amorphous In-Ga-Zn-O (In:Ga:Zn = 5:1:6), O atom (bonded to 4 Zn; 3.30 Å from the defect) at interstitial H (charge +1; as a hydroxyl; nearest metals Zn at 2.6 Å, Ga at 2.7 Å, Zn at 2.8 Å, Zn at 2.8 Å and In at 2.9 Å) by DFT (r2SCAN) (remark: not checked against measurements; a learned potential made the glass; without the cell's charged background, about 0.2 eV higher per unit of positive charge; with the core hole its sign may differ) → initial-state O 1s binding-energy shift (relative to its element's mean in the defect-free film) -0.02 eV, initial-state O 1s binding-energy shift (relative to the same atom without the defect) -0.01 eV